DFT results

r2SCAN+rVV10 run on B3 beryllium selenide finished: B0 = 81 GPa; vs measured: bulk modulus 92 GPa (zincblende)